First-principles data

With r2SCAN meta-GGA, we obtain for an aluminum–arsenic divacancy (V$_\text{Al}$–V$_\text{As}$) in zinc-blende AlAs [F$\bar{4}$3m] (charge state 0) (remark: such values missed their lab check; one k-point can split like atoms by about 0.3 eV) an initial-state As 3d binding-energy shift from the perfect crystal (one atom 2.8 Å from the defect's centre) of -0.92 eV, an initial-state As 3d binding-energy shift from the perfect crystal (mean over 2 atoms 2.9 Å from the defect's centre) of -0.92 eV and an initial-state As 3d binding-energy shift from the perfect crystal (mean over 2 atoms 5.1 Å from the defect's centre) of 0.44 eV.